crystal; space group; method; remark; result; observed
antifluorite diberyllium boride; Fm-3m, No. 225; MS2; -; E_f 0.07 eV/atom; formation enthalpy = -16.7 kcal/mol (298 K)
monoclinic thallous telluride (Tl2Te); C2/c, No. 15; RPBE; it relaxed far from the starting structure; "cell parameter a 16.923 Å; unit-cell edge length b 9.483 Å; c-axis length 34.314 Å; angle β between lattice vectors a and c 95.03 °"; -
triclinic thallium antimony disulfide; -; vdW-DF-cx; -; E_f -0.36 eV/atom; -
PbFe12O19; P63/mmc; r2SCAN+D3; D3 may have made this false; "Fe spin magnetic moment ms 3.82 Bohr magnetons; O spin magnetic moment ms 0.42 Bohr magnetons"; -